Calculated properties

Within r2SCAN meta-GGA, Pd2RhSbTe2 (space group Pnma) is found to have an energy above competing phases of 100 meV/atom and a states at Fermi level of 0.55 per eV per atom. Within r2SCAN meta-GGA, SrSc2Hf4S12 (space group C2/m) is found to have an energy of formation of -1.99 eV per atom. Within r2SCAN meta-GGA, LaLu2O3N (space group Pnma) is found to have a bulk modulus of 140 GPa. Within r2SCAN meta-GGA, Cu3MgGaSnO6 (space group C2) is found to have a density of 5.87 g/cm³, an energy above competing phases of 13 meV/atom and a cohesive energy of 4.62 eV/atom.